Q: What does r2SCAN meta-GGA give for Ir substituting for Ni in Ni$_3$Si (Pm$\bar{3}$m, no. 221)?
A: The Ir Bader charge is -1.14 e, the atomic magnetic moment of iridium is 0.04 Bohr magnetons, the relaxation volume is 5.6 Å3, the d$_{min}$(Ir-Si) is 2.48 Å and the d$_{min}$(Ir-Ni) is 2.52 Å.

Q: What does r2SCAN meta-GGA give for vacancy-mediated Ir diffusion in NbSi$_2$ (P6$_2$22, no. 180) (on Si's site, paired with a vacancy of Si)?
A: The Q$_{Bader}$(Ir), lowest-energy state is -1.25 e, the Ir magnetic moment in the lowest-energy configuration is 0 Bohr magnetons, the relaxation volume in the lowest-energy state is 0.0 Å3, the shortest Ir-Si distance in the lowest-energy state is 2.51 Å and the shortest Ir-Nb distance in the lowest-energy state is 2.59 Å.